Simulation summary

crystal  space group  case  method  remark  result  lab value
wurtzite GaN  P63mc  +2% biaxial strain in the (0001) plane  PBEsol  -  static permittivity 11.0  unstrained GaN (hexagonal, P63mc): static permittivity = 9 (298 K)
RbVF3  Pm-3m  -  PBE  -  lattice constant a 4.228 Å; density 4.248 g/cm³; mean distance to the nearest neighbour 2.289 Å  a = 4.182 Å (cubic perovskite)
GePN3  Amm2  -  PBE  doubtful: it includes the strain energy of another functional's geometry  energy of formation -0.11 eV per atom  -
PdAu2In  P3m1  at 8 GPa  PBE  -  density of states within about 0.2 eV of the Fermi level 0.387 states/eV per atom; mean Fermi velocity 7.314 10⁵ m/s  -